Formula, Symmetry, Case, Method, Remark, Result
H-terminated GaN(000-1), -, "neutral S atom on N's site, θ_H = 0.75 ML, cell area 1.05 nm²", RPBE//r2SCAN+rVV10, r2SCAN+rVV10 missed its lab check; includes a rearrangement of the surface; its electronic state is in doubt; other bonds change too; the polar slab has an unscreened field, "ΔE(5 → 1, covered site) for segregation between atomic layers (negative if favourable) -1.64 eV"
cluster of 3 Mg atoms on the bare GaAs(110) surface, -, lowest-energy non-flat-lying structure, r2SCAN+rVV10, -, "shortest Mg-Mg distance in the cluster 2.87 Å; nearest-neighbour distance to surface Ga 2.74 Å; cluster charge by Bader (QTAIM) partitioning 1.86 e; net Hirshfeld spin moment of the cluster 0.0 Bohr magnetons; E_adh, frozen free-cluster reference (positive = bound) 3.00 eV"
"hydroxylated MgO(111), with 13.1 bridging OH per nm²", -, "recoil ejection of OH from the surface, entire OH fragment knocked perpendicularly away from the surface, initially held by 3 O–Mg bonds with its O atom 0.96 Å lower than the highest atom, lateral cell area 0.91 nm², 0 K", PBEsol on r2SCAN geometries, not checked against measurements, frozen-fragment dissociation energy for loss of neutral OH 5.99 eV
HfZrO4, P-1, "K on Hf's site, an ordered alloy, with the pure elements as reservoirs", hybrid DFT (HSE06), a hybrid suits this metal reservoir poorly; not checked against measurements, defect formation energy with E_F halfway between the VBM and CBM 9.48 eV; defect charge state q (E_F at midgap) -3 e; formation energy at the VBM for charge state +1 11.61 eV; formation energy at the VBM for charge state -1 14.26 eV; formation energy at the VBM for charge state -3 17.66 eV